DFT results

Within ωB97X-D3(BJ), the reactant complex of the gas-phase abstraction Ni(dmap)2 + H → Ni(CH3N(CH3)CH2C(CH3)O)(dmap) + H2 (doublet; dmap: 1-dimethylamino-2-propoxide) is found to have a S − ΣS(free reactants) at 298 K, 1 bar of -85.6 J/(mol K), an internuclear distance R(Ni–H) of the additional bond between the two reactant fragments of 1.44 Å, a bond order (Mayer) of the additional Ni···H bonding interaction between the reactants of 0.91, an overall charge on the first reactant's atoms by Hirshfeld (stockholder) partitioning of 0.04 e and a sum of atomic spin populations over the first reactant of 0.96.
Within ωB97X-D3(BJ), the reactant complex of the gas-phase reaction HfI4 + Si(OH)(NH2)3 → Hf(OSi(NH2)3)I3 + HI (singlet; second reactant: a molecular model of a silanol on nitride; surface modeled: silicon nitride) is found to have a S − ΣS(free reactants) at 298 K, 1 bar of -177.9 J/(mol K), an internuclear distance R(Hf–N) of the additional bond between the two reactant fragments of 2.36 Å, a bond order (Mayer) of the additional Hf···N bonding interaction between the reactants of 0.48 and an overall charge on the first reactant's atoms by Hirshfeld (stockholder) partitioning of -0.41 e.
Within ωB97X-D3(BJ), an intermediate of the gas-phase addition Ta((CH3)3CN)(N(CH3)2)3 + BH3 → TaH(BH2NC(CH3)3)(N(CH3)2)3 (singlet, with both the old and the new bonds) is found to have a S − ΣS(free reactants) at 298 K, 1 bar of -161.9 J/(mol K), an internuclear distance R(Ta–B) of the additional bond between the two reactant fragments of 2.55 Å, a bond order (Mayer) of the additional Ta···B bonding interaction between the reactants of 0.23 and an overall charge on the first reactant's atoms by Hirshfeld (stockholder) partitioning of 0.32 e.
Within ωB97X-D3(BJ), the Al(C2H5)3···CH3 pre-reaction complex for gas-phase abstraction leading to Al(CH3CH)(C2H5)2 + CH4 (doublet) is found to have a S − ΣS(free reactants) at 298 K, 1 bar of -127.3 J/(mol K), an internuclear distance R(Al–C) of the additional bond between the two reactant fragments of 2.47 Å, a bond order (Mayer) of the additional Al···C bonding interaction between the reactants of 0.39, an overall charge on the first reactant's atoms by Hirshfeld (stockholder) partitioning of -0.17 e and a sum of atomic spin populations over the first reactant of 0.18.